First-principles data

Q: What does r2SCAN give for an O atom (bonded to 1 In and 2 Ga; 3.32 Å from the defect) at an O vacancy holding two H (charge +2; as one H on metal and a hydroxyl; the missing O was bonded to 2 In and 1 Zn; nearest metals In at 2.0 Å, In at 2.3 Å, Zn at 2.7 Å, Ga at 3.4 Å and Ga at 3.6 Å) in amorphous-phase InGaZnO4 (remark: such values missed their lab check; a learned potential made the glass; the structure isn't a minimum in HSE06)?
A: The ¹⁷O quadrupole coupling C_Q (eQV_zz/h) is 5.80 MHz and the asymmetry ηQ of the quadrupole coupling tensor is 0.21.